DFT results

## TeP2O6F2 in No. 147, neutral oxygen self-interstitial, 33-atom supercell, referenced to the pure elements
r²SCAN+D3(BJ) results
defect formation energy: 1.2 eV

## SrAg3Ga in No. 107
MS-B86bl results
calculated band gap: 0.0 eV

## TiMo3Te8 in No. 187, neutral vacancy on the tellurium sublattice (site 1 of 4), 36-atom host supercell
rVV10 results
density of states within about 0.4 eV of the Fermi energy: 0.430 states/eV per atom

## Rh2Pt7 in No. 162, neutral vacancy on the platinum sublattice (next to 10 Pt and 2 Rh), 27-atom host supercell
r²SCAN+D3(BJ)-ATM results
density of states within about 0.4 eV of the Fermi energy: 1.420 states/eV per atom

## Ti3Sn in Pm-3m, Cu substituting for Ti, 1 in 24
r²SCAN results
doped-site bond distance d_avg, averaged over the 12 nearest neighbours: 2.898 Å
change in average atomic volume: -0.855 %

## VRuCoSi3 in R3m, neutral Ru-on-Co antisite, 24-atom cell, from the pure elements
HSE results
remark: doubtful: it includes the strain energy of another functional's geometry
defect formation energy: -0.2 eV

## Fe5Pt3Ni2 in P4/mmm
DFT-LDA results
density of states within about 0.4 eV of the Fermi energy: 0.874 states/eV per atom
degree of spin polarisation around EF: -41.75 %
largest single-site spin moment (m_max): 2.749 μB

## PdCr2Te4 in No. 141, neutral palladium-on-tellurium antisite defect, 28-atom supercell, referenced to the pure elements
PET-OMat-S (machine-learned potential) results
defect formation energy: 2.0 eV

## Zr3Pd4 in R-3, Li substituting for Pd (site 2 of 3), 1 in 16
BEEF-vdW results
substitution energy: 1.1 eV

## Mg5CuZn4 in P4/mmm, neutral O interstitial, 40-atom cell, from the pure elements
r²SCAN results
defect formation energy: -3.3 eV

## InGa4P4As in No. 8, zinc-on-gallium substitution (site 3 of 4), substitution level 1/12
PET-OMat-S (machine-learned potential) results
substitution energy: 0.5 eV

## Hf3Co2Cu in No. 123
PET-OMat-S (machine-learned potential) results
lowest zone-centre optic mode frequency (negative when imaginary): 51.19 cm-1

## Ta4Pt4AlIn3 in No. 215
r²SCAN results
bulk modulus B: 179 GPa

## Cr3N in No. 149, neutral vacancy on the chromium sublattice, 24-atom cell, N-rich growth conditions
MS1 results
remark: doubtful: it includes the strain energy of another functional's geometry
defect formation energy: 1.2 eV

## In4GaP2As3 in No. 5, (100) surface, 14.0 Å thick film
HSE results
conduction band minimum below the vacuum level: 3.4 eV

## KNa2Au3P2 in R-3m
AM05 results
atomic volume: 23 Å3/atom

## TlMo2O2Cl7 in No. 2, scandium-on-molybdenum substitution (5-fold site), substitution level 1/8
r²SCAN results
remark: doubtful: it includes the strain energy of another functional's geometry
substitution energy: -0.6 eV

## D019 Fe3Sn in P63/mmc, Mg substituting for Sn, 1 in 6
r²SCAN results
remark: doubtful
net μ_spin per cell: 47.54 μB

## ZnAl2Se3Te in No. 1, neutral vacancy on the tellurium sublattice, 35-atom supercell, referenced to the pure elements
r²SCAN results
defect formation energy: 2.9 eV

## Ta4W3Ir in No. 47
HSE12s results
density of states within about 0.4 eV of the Fermi energy: 0.415 states/eV per atom
polycrystalline shear modulus in the Voigt-Reuss-Hill approximation: 112.4 GPa
Young's modulus (Voigt–Reuss–Hill average): 297.4 GPa
VRH Poisson's ratio: 0.323

## IrIn2O6 in No. 58
GGA-PBEsol results
atomic volume: 13 Å3/atom

## La4Cu8Ge2Sb5P in No. 121
HSE results
atomic volume: 20 Å3/atom

## Ag3CuIn3 in P63/mmc
GGA-PBEsol results
remark: without LO-TO splitting
ω_max(Γ): 182 cm-1

## ramsdellite-type TiO2
r²SCAN results
calculated widest gap in the density of states around EF: 2.952 eV
calculated occupied-unoccupied gap: 2.952 eV
measured: TiO2 (phase not stated): band gap 3.03 eV (300 K)

## Ti2SiMoC4 in No. 156, neutral vacancy on the titanium sublattice (site 2 of 4), 48-atom supercell, referenced to the pure elements
r²SCAN+SOC results
remark: doubtful: it includes the strain energy of another functional's geometry
defect formation energy: 6.4 eV

## NbPd9Ag2 in No. 123, neutral silver-on-palladium antisite defect (site 2 of 4), 24-atom host supercell
r²SCAN results
mean radial displacement of the defect's first coordination shell (positive outward): 0.009 Å
maximum atomic displacement in the host lattice: 0.013 Å

## K2MgCl2I2 in No. 139, neutral hydrogen interstitial, 35-atom supercell, referenced to the pure elements
r²SCAN+D4 results
defect formation energy: 2.2 eV

## MoCrC in No. 156, (11-20) surface, 7.3 Å thick film
GGA-PBEsol results
WF: 4.1 eV

## β-Ni2P2O7, (110) surface, 14.9 Å thick film
BEEF-vdW results
remark: not the ground state; doubtful: it includes the strain energy of another functional's geometry
surface energy γ: 0.4 J m-2

## Zr4WZn3 in P4/mmm
GGA-PBEsol results
atomic volume: 18 Å3/atom

## Mg2SiGeO6 in No. 12
HSE results
heat of formation: -2.4 eV per atom

## LaCuO3 in No. 40
HSE results
calculated widest gap in the density of states around EF: 2.472 eV
calculated occupied-unoccupied gap: 2.472 eV